Calculated properties

formula  space group  functional  result
tetragonal NaInGeO4  No. 82  r²SCAN  wavenumber of the lowest-lying optical phonon at the Brillouin zone centre (negative if imaginary) 142.4 1/cm
monoclinic LuH2S2Cl  No. 11  DD-RSH-CAM  calculated electronic band gap 4.4 eV